1. hexagonal Hf3GaN2 (P6_3/mmc, hexagonal), C_N center, 1 out of 16: HSE06 ΔE_sub 1.23 eV